* wurtzite gallium mononitride, vacancy-mediated gallium self-diffusion, 3- charge state: RPA+ on HSE06's orbitals (remark: not checked against measurements) migration barrier (one hop, over the shortest distance, 3.18 Å) 2.26 eV
* wurtzite aluminium nitride, interstitial sodium (Na_i) diffusion, 1+ charge state: DFT-r2SCAN (remark: r2SCAN's barrier changed by +0.40 eV from the smaller supercell to the larger, so it may not be converged in the cell's size; this method missed its lab check) migration barrier (within the (0 0 1) plane) 1.40 eV